Computed values

Formula; Space group; Method; Result
rhombohedral VW2Mo2; R-3m, #166; r²SCAN; "closest W–Mo contact distance 2.69 Å; closest V–Mo contact distance 2.71 Å"
tetragonal PdCrGeO6; P4_2nm, #102; r²SCAN; "closest Ge–O contact distance 1.88 Å; closest Cr–O contact distance 1.90 Å; closest Pd–O contact distance 1.97 Å"
Na2MgNpS4; P2/m; r²SCAN; net magnetic moment μ 0.00 μ_B/atom
Zn8Se7S; F-43m; GW (G0W0 from r²SCAN); computed Eg 2.75 eV
CuAuGa2Se4; I-42m; r²SCAN; "Pugh's ductility index (B/G) 3.16; longitudinal sound velocity vL 3.84 km/s; transverse sound velocity 1.81 km/s; average elastic wave velocity vm 2.04 km/s; Debye temperature θD 213 K; lower limit of lattice thermal conductivity 0.51 W m-1 K-1"
orthorhombic CuGaTeSe; I2_12_12_1, #24; r²SCAN+rVV10 shifted to the HSE06 gap; "index of refraction along a at a wavelength of 589 nm 3.58; real part of the refractive index for E ∥ b at 589 nm 3.56; nc(589 nm) 3.54"
RuAl5; I4/mcm; r²SCAN; "reflectance dip wavelength 420 nm; minimum reflectance of the dip 47 %"
Al2AmBr8; P2/c; HSE; computed Eg 2.60 eV
monoclinic K2SnSeS; P2_1/m, #11; r²SCAN+rVV10; "avg. Bader vol. (K) 23.0 Å³; avg. Bader vol. (Sn) 36.2 Å³; avg. Bader vol. (Se) 42.9 Å³; avg. Bader vol. (S) 37.9 Å³"
orthorhombic CaY3Pt2; Pmc2_1, #26; r²SCAN; bulk modulus 67 GPa
Hf3Cu4Ga4; Immm; r²SCAN; mean atomic volume 15.4 Å³/atom
monoclinic La2BiRhO6; P2_1/c, #14; r²SCAN shifted to the HSE06 gap + spin-orbit coupling; "computed excess of the optical onset over the energy gap 0.23 eV; direct absorption edge (α = 10 μm⁻¹) 2.79 eV; α at 589 nm (direct transitions only) 0.00 per μm; limiting efficiency of a 0.5-micrometre-thick solar cell based on the direct absorption spectrum 9.2 %"
cubic NbRe; Pm-3m, #221; r²SCAN; "L* 80; CIELAB a* 3; CIELAB b* 4; chroma C* 5"
FeRh4AgGa2; P4/mmm; r²SCAN; heat of formation -0.39 eV/atom
orthorhombic SrCaCuGeSi2; Fmmm, #69; r²SCAN; g(EF) 0.14 per eV per atom
orthorhombic Sr3BiAs; Pmmn, #59; r²SCAN shifted to the HSE06 gap + spin-orbit coupling; "computed excess of the optical onset over the energy gap 0.27 eV; direct absorption edge (α = 10 μm⁻¹) 1.66 eV; α at 589 nm (direct transitions only) 23 per μm; limiting efficiency of a 0.5-micrometre-thick solar cell based on the direct absorption spectrum 24.1 %"